{"formula": "orthorhombic ScGe", "sg": "#63", "case": "J ∥ [10-1] on (101), single crystal, Fuchs-Sondheimer-type diffuse surfaces with p = 0", "xc": "r2SCAN + a Boltzmann size-effect model", "remark": "not checked against measurements; its bulk resistivity comes from a calculation that missed its lab check", "resistivity at 295 K for a film thickness of 5 nm [μΩ·cm]": 71.3, "resistivity at 295 K for a film thickness of 10 nm [μΩ·cm]": 55.9, "resistivity at 295 K for a film thickness of 20 nm [μΩ·cm]": 47.3}
{"formula": "orthorhombic MgAlSi", "sg": "#62", "case": "orientation-averaged, single crystal, diffuse surface scattering (p = 0)", "xc": "PBEsol + a Boltzmann size-effect model", "remark": "not checked against measurements; its bulk resistivity comes from a calculation that missed its lab check", "resistivity at 295 K for a film thickness of 5 nm [μΩ·cm]": 33.7, "resistivity at 295 K for a film thickness of 10 nm [μΩ·cm]": 24.9, "resistivity at 295 K for a film thickness of 20 nm [μΩ·cm]": 20.0, "resistivity at 295 K for a film thickness of 50 nm [μΩ·cm]": 17.0}